| crystal | space group | system | theory | remark | maximum zone-center phonon frequency (no LO-TO splitting) [1/cm] | experiment |
|---|---|---|---|---|---|---|
| NbW | Cmmm | pressurized to 6 GPa | PBE | without LO-TO splitting | 238 | - |
| Cs4SnS4 | P-43m | - | PBE | without LO-TO splitting | 308 | - |
| InGaAsBi | Cm | - | MACE-MPA-0 (machine-learned potential) | without LO-TO splitting | 209 | - |
| RhNiAl2 | P4/mmm | - | PBE | without LO-TO splitting | 385 | - |
| In2GaP3 | I-4m2 | (001) biaxial strain, ε∥ = -3%, ε⊥ = 0 | PBEsol | without LO-TO splitting | 369 | - |
| trigonal selenium | P3121 | +2% isotropic strain within the (0001) plane | LDA | doubtful: it relaxed to a cell whose proportions differ from the given one's by over 8%; without LO-TO splitting | 202 | unstrained Se (trigonal, P3121): highest zone-centre phonon = 237 cm⁻¹ (A1 mode, Raman scattering) |
| CaPb5SnGeO2 | Amm2 | - | MACE-MPA-0 (machine-learned potential) | without LO-TO splitting | 391 | - |
| CuCdSe2 | R3m | - | PET-OMat-S (machine-learned potential) | without LO-TO splitting | 187 | - |
| L12 MnPt3 | Pm-3m | - | r2SCAN | without LO-TO splitting | 206 | - |
| InAlMgO4 | R3m | - | SevenNet-0 (machine-learned potential) | without LO-TO splitting | 669 | - |
| Sr2SeSO6 | Pm | - | SevenNet-l3i5 (machine-learned potential) | without LO-TO splitting | 891 | - |
| rock-salt TaC | Fm-3m | - | rev-vdW-DF2 | without LO-TO splitting | 551 | - |
| ordered In0.5Ga0.5S | P63mc | - | PBE+D3(BJ) | without LO-TO splitting | 323 | - |
| cubic tungsten(VI) oxide | - | +0.8% isotropic strain within the (110) plane | PBE+rVV10L | without LO-TO splitting | 571 | - |
| PbCdSeTe | P3m1 | - | MACE-MPA-0 (machine-learned potential) | without LO-TO splitting | 140 | - |
| SrMgHfTiO6 | Pmmm | - | PBE | without LO-TO splitting | 839 | - |